Relaxed structures from a DFT study of Re on Si's site in SiC (P63mc)

They can include metastable forms and reference structures, such as a clean host or a free molecule. Learned potentials proposed many of the starting structures, and made any amorphous part.

A periodic cell (C48ReSi47, charge -2, net moment 1 μB), relaxed in DD-RSH-CAM with forces of up to 0.15 eV/Å left:
96
Lattice="0 0 10.0772 9.2335 5.3309 0 0 10.6619 0" pbc="T T T"
Si 1.534 2.671 0.018
Si 4.619 2.679 0.008
Si 3.083 5.339 0.008
Si 6.163 5.345 0.005
Si 9.225 5.343 0.006
Si 1.536 8 0.004
Si 4.616 8.012 0.007
Si 7.693 7.997 0.006
Si 3.066 10.677 0.005
Si 6.15 10.67 0.005
Si 9.232 10.656 0.005
Si 7.7 13.332 0.007
C 7.59 8.042 1.836
C 9.213 15.893 1.837
C 1.635 2.731 1.86
C 6.152 5.338 1.893
C 3.092 5.358 1.892
C 1.541 7.982 1.89
C 4.587 8.012 1.893
C 3.073 10.671 1.892
C 6.136 10.685 1.891
C 9.231 10.665 1.893
C 4.641 13.339 1.892
C 7.687 13.307 1.893
Si 3.085 1.801 2.517
Si 1.556 4.449 2.516
Si 4.614 4.45 2.517
Si 3.071 7.118 2.514
Si 6.136 7.131 2.503
Si 1.52 9.769 2.507
Si 4.607 9.783 2.518
Si 7.672 9.771 2.507
Si 6.154 12.442 2.514
Si 9.229 12.438 2.517
Si 7.697 15.09 2.504
Re 0 1.784 2.599
C 3.084 1.79 4.418
C 7.697 4.45 4.41
C 1.545 4.452 4.418
C 4.617 4.451 4.414
C 0.001 7.113 4.414
C 3.08 7.118 4.412
C 6.156 7.118 4.41
C 1.538 9.779 4.409
C 4.615 9.784 4.415
C 7.692 9.78 4.409
C 6.16 12.449 4.412
C 0.013 1.792 4.638
Si 4.62 2.674 5.037
Si 0.001 5.33 5.031
Si 3.079 5.34 5.037
Si 6.164 5.343 5.029
Si 1.541 8.007 5.031
Si 4.622 8.005 5.033
Si 3.071 10.676 5.031
Si 6.159 10.67 5.031
Si 7.699 13.34 5.034
Si 0.007 0.022 5.055
Si 1.538 2.672 5.066
Si 7.71 8.002 5.054
C 4.624 2.678 6.927
C 0 5.337 6.922
C 3.084 5.342 6.927
C 6.156 5.339 6.92
C 1.542 7.997 6.921
C 4.613 8.008 6.924
C 3.077 10.671 6.922
C 6.151 10.676 6.921
C 7.696 13.33 6.925
C 1.567 2.689 6.961
C 7.671 8.019 6.951
C 0.002 10.643 6.951
Si 1.538 0.899 7.565
Si 0.002 3.558 7.565
Si 3.092 3.57 7.579
Si 6.163 3.565 7.56
Si 1.541 6.222 7.56
Si 4.622 6.232 7.56
Si 7.698 6.229 7.558
Si 0.005 8.878 7.569
Si 3.074 8.896 7.559
Si 6.145 8.904 7.57
Si 4.614 11.563 7.561
Si 7.696 11.553 7.559
C 7.687 6.224 9.441
C 0.004 8.87 9.443
C 6.137 8.908 9.443
C 1.541 0.895 9.453
C 3.097 3.573 9.453
C 6.164 3.563 9.456
C 1.542 6.221 9.455
C 4.621 6.235 9.456
C 3.073 8.895 9.454
C 9.232 8.896 9.451
C 4.614 11.565 9.455
C 7.694 11.554 9.454

A periodic cell (C48ReSi47, charge -1, net moment 2 μB), relaxed in DD-RSH-CAM:
96
Lattice="0 0 10.0772 9.2335 5.3309 0 0 10.6619 0" pbc="T T T"
Si 6.162 5.334 -0.001
Si 7.7 7.99 0.003
C 1.646 2.724 1.826
C 0.005 10.551 1.845
C 0 5.325 1.889
C 3.096 5.342 1.881
C 6.162 5.334 1.89
C 1.547 7.968 1.885
C 4.596 8.005 1.886
C 7.598 8.055 1.85
C 3.074 10.664 1.889
C 6.136 10.683 1.886
C 4.639 13.337 1.881
C 7.694 13.307 1.885
Re 0.02 1.787 2.533
Si 4.621 4.444 2.515
Si 1.561 4.455 2.516
Si 0 7.1 2.516
Si 3.079 7.106 2.514
Si 6.133 7.119 2.513
Si 1.543 9.738 2.519
Si 4.609 9.777 2.517
Si 7.667 9.794 2.519
Si 6.156 12.441 2.513
Si 3.103 12.45 2.517
Si 7.695 15.081 2.512
C 3.071 1.778 4.413
C 1.536 4.438 4.412
C 4.615 4.442 4.41
C 3.075 7.105 4.409
C 6.148 7.109 4.413
C 1.532 9.77 4.417
C 4.611 9.774 4.412
C 7.687 9.772 4.417
C 6.152 12.438 4.409
C 9.231 12.434 4.412
C 7.692 15.099 4.412
C 9.216 7.102 4.584
Si 4.613 2.666 5.033
Si 3.076 5.328 5.033
Si 6.158 5.333 5.033
Si 1.537 7.993 5.034
Si 4.613 7.996 5.033
Si 3.071 10.663 5.033
Si 6.152 10.662 5.034
Si 9.231 10.655 5.033
Si 7.692 13.325 5.033
Si 1.527 2.661 5.055
Si 9.223 5.326 5.067
Si 7.683 7.993 5.07
C 1.555 2.674 6.947
C 3.081 5.334 6.919
C 6.155 5.33 6.921
C 1.54 7.99 6.921
C 4.613 7.998 6.922
C 3.078 10.66 6.921
C 6.151 10.665 6.922
C 9.232 10.662 6.921
C 4.622 13.328 6.919
C 7.694 13.323 6.921
C 7.677 8.006 6.953
C 0 10.641 6.951
Si 0.001 3.556 7.561
Si 3.091 3.56 7.557
Si 1.541 6.215 7.555
Si 4.619 6.222 7.555
Si 7.694 6.218 7.562
Si 0.003 8.87 7.565
Si 3.076 8.884 7.556
Si 6.145 8.893 7.567
Si 1.542 11.548 7.561
Si 7.694 11.548 7.556
Si 4.615 11.553 7.555
Si 6.16 14.216 7.554
C 0.001 3.561 9.447
C 3.1 3.565 9.431
C 1.543 6.213 9.449
C 7.69 6.216 9.448
C 0.005 8.867 9.441
C 6.145 8.896 9.444
C 1.545 11.546 9.446
C 4.614 11.556 9.45
C 6.165 14.217 9.45
C 4.623 6.225 9.45
C 3.075 8.886 9.451
C 7.694 11.546 9.451
Si 1.542 2.667 10.057
Si 4.62 2.671 10.07
Si 0 5.324 10.076
Si 3.085 5.33 10.07
Si 9.231 5.337 10.076
Si 1.537 7.99 10.073
Si 4.617 8.002 10.075
Si 3.072 10.664 10.076
Si 6.15 10.663 10.075
Si 7.701 13.324 10.074

A periodic cell (C48ReSi47, net moment 3 μB), relaxed in DD-RSH-CAM with forces of up to 0.15 eV/Å left:
96
Lattice="0 0 10.0772 9.2335 5.3309 0 0 10.6619 0" pbc="T T T"
Si 0 5.327 -0.001
Si 3.079 5.333 0.003
Si 4.62 13.327 0.003
C 7.585 8.025 1.823
C 9.203 15.885 1.823
C 1.628 2.717 1.882
C 0 5.327 1.891
C 3.08 5.344 1.89
C 6.142 5.323 1.886
C 1.537 7.986 1.886
C 4.593 8.002 1.887
C 3.075 10.663 1.89
C 6.146 10.666 1.886
C 4.629 13.323 1.89
C 7.688 13.305 1.887
Si 4.605 4.436 2.52
Si 1.552 4.464 2.539
Si 3.071 7.111 2.517
Si 6.115 7.099 2.512
Re 9.219 7.1 2.498
Si 1.544 9.755 2.518
Si 4.612 9.772 2.519
Si 7.681 9.786 2.518
Si 3.103 12.439 2.539
Si 6.155 12.432 2.517
Si 9.229 12.435 2.519
Si 7.667 15.075 2.512
C 1.547 4.449 4.428
C 4.615 4.442 4.414
C 7.696 4.443 4.409
C 0.002 7.108 4.413
C 3.081 7.11 4.411
C 6.157 7.109 4.408
C 1.54 9.772 4.411
C 4.618 9.775 4.413
C 7.694 9.775 4.411
C 3.087 12.442 4.428
C 6.159 12.44 4.411
C 0.033 1.796 4.524
Si 0.002 5.333 5.039
Si 3.085 5.338 5.044
Si 6.156 5.331 5.032
Si 1.543 7.994 5.036
Si 4.618 7.998 5.036
Si 3.081 10.662 5.039
Si 6.156 10.666 5.036
Si 4.626 13.33 5.044
Si 7.697 13.327 5.037
Si 1.565 2.68 5.075
Si 7.693 8.007 5.052
Si 0.008 10.654 5.052
C 0.001 5.331 6.925
C 3.083 5.334 6.93
C 6.155 5.33 6.918
C 1.542 7.993 6.921
C 4.616 7.998 6.922
C 7.688 8.003 6.934
C 0.003 10.653 6.934
C 3.079 10.662 6.925
C 6.155 10.666 6.921
C 4.623 13.329 6.93
C 7.695 13.325 6.922
C 1.56 2.677 6.956
Si 7.692 6.217 7.548
Si 0.005 3.557 7.56
Si 3.094 3.562 7.573
Si 1.542 6.218 7.559
Si 4.621 6.223 7.557
Si 0.004 8.873 7.553
Si 3.078 8.886 7.557
Si 6.148 8.893 7.553
Si 7.696 11.549 7.557
Si 1.544 11.552 7.56
Si 4.618 11.552 7.559
Si 6.161 14.217 7.557
C 7.683 6.212 9.434
C 0.003 8.867 9.433
C 6.142 8.896 9.433
C 3.09 3.56 9.459
C 1.541 6.217 9.454
C 4.617 6.223 9.452
C 3.076 8.886 9.452
C 9.232 8.886 9.453
C 1.539 11.547 9.452
C 7.695 11.548 9.452
C 4.616 11.553 9.454
C 6.159 14.214 9.452
Si 7.68 7.989 10.04
Si 9.22 15.983 10.04
Si 1.54 2.665 10.066
Si 6.151 5.329 10.071
Si 1.538 7.994 10.072
Si 4.615 8 10.074
Si 3.075 10.663 10.076
Si 6.153 10.662 10.073
Si 7.696 13.324 10.074
